With r2SCAN+rVV10, we obtain for a neutral vacant Sr site in monoclinic FeRuSr2O6 (C2/m) (40-atom cell, from the pure elements) (remark: doubtful: it includes the strain energy of another functional's geometry) a defect formation energy of 8.9 eV.
With DFT (r2SCAN), we obtain for a neutral vacant Zr site (3-fold site) in orthorhombic AlZr4N2 (Cmcm) (28-atom cell, from the pure elements) a defect formation energy of 2.6 eV.